DFT results

r2SCAN+rVV10 predicts that a freestanding ZrO2 membrane with (111) faces and 6 cation layers, derived from the polar oIII polymorph (Pca2_1) (polar axis ∥ c, 1×2 cell (92 Å²), per cell: 2 OH⁻ added on the (+) face, as many H⁺ on the (−) face, 2 mid-film Zr replaced by Y, 1 O vacancy) (remark: not checked against measurements) has a solution energy (taking up bixbyite Y2O3 and giving off monoclinic ZrO2) of 0.516 eV per Y.